DFT results

A surface Ti atom (bonded to 5 O, and to O of the adsorbate; 2.5 Å below the adsorbate-free surface's top heavy atom) beside intact adsorbed HCOOH on chlorinated rutile TiO2(110), with 2.6 terminal Cl and 2.6 bridging Cl per nm² (adsorbed at an areal density of 0.87/nm²) was studied in PBEsol ΔSCF on r²SCAN+rVV10 geometries (remark: its lab check passed, but had no case like this; its calibration, in a metal, may not carry over; less sure, as electrons probably drifted into a level that the hole pulls down; less sure for a transition metal in a compound), where its Ti 2p3/2 BE (vs. E_vac of the adsorbate-free surface, one-point calibration to experiment) equals 463.96 eV. A surface Ti atom (bonded to 5 N, and to N of the adsorbate; level with the adsorbate-free surface's top heavy atom) beside intact adsorbed Sn(NMe2)4 on clean TiN(100) (adsorbed at an areal density of 0.86/nm²) was studied in PBEsol ΔSCF on r²SCAN+rVV10 geometries (remark: its lab check passed, but had no case like this; its calibration, in a metal, may not carry over; at best metastable, as a reacted form is lower), where its Ti 2p3/2 core-level binding energy (CLBE, Fermi-level reference, aligned to one measured peak) equals 454.93 eV.